DFT results

Crystal  Symmetry  Theory  Density of states at the Fermi level [per eV per atom]
TiCuIn  P6$_3$/mmc  r²SCAN  0.714
Ta$_2$PtSe$_7$  C2/m  r2SCAN+D4  0.104
YbAgS$_2$  I4$_1$/amd  r2SCAN+rVV10  0.95